Simulation summary

GGA-PBE predicts that the monoclinic SnZnO3(1 0 0) surface [C2/m] (d_slab = 19.0 Å) has an ionization energy of 6.09 eV. r2SCAN+rVV10 gives the monoclinic ordered ZnS0.75Se0.25(0 1 0) surface [Cm] (d_slab = 9.8 Å) an ionization energy of 6.25 eV. HSE predicts that a freestanding sheet of triclinic MoTe4Br [P-1] (number of layers: 1) has an ionization energy of 5.57 eV. GGA-PBEsol predicts that a neutral missing sulfur atom (VS) in a sheet of AsSbSTe2 (35-atom simulation cell, biaxially strained in-plane by +1.5%) (remark: doubtful) has an ionization energy of 5.09 eV.